Simulation summary

When La4Al4SeS in C2/m is calculated with DFT-r2SCAN, the average nearest-neighbor distance around Se (CN = 6) is 3.088 Å and the average nearest-neighbor distance around S (CN = 6) is 3.038 Å.